DFT results

Compound & Case & Method & Remark & Segregation energy from a substitutional site in bulk NiAl (negative if bound) (most stable site) [eV] \\
\hline
P_Al at the NiAl(110)/α-quartz SiO₂(0001) coincidence interface with O-terminated SiO₂ & one solute atom per 1.74 nm², with SiO₂ strained 2.9% and 0.8% to fit a 15:8 surface-cell match at 30° rotation & DFT-r2SCAN & not checked against measurements; an idealized interface, with no sites tried inside the SiO2; the partner has distorted & -1.46 \\